Crystal & Symmetry & Method & Maximum dynamically screened moment of a d shell in the paramagnetic state [μB] & Largest instantaneous d-shell moment m$_{inst}$ [μB] & Quasiparticle mass renormalization \\
\hline
Sc$_{3}$Ag$_{3}$VSe$_{8}$ & R$\bar{3}$m & PBEsol+DMFT & 1.657 & 2.212 & 2.572 \\
Sr3Ru2O7 & I4/mmm & PBEsol+DMFT & 1.196 & 1.835 & 2.580 \\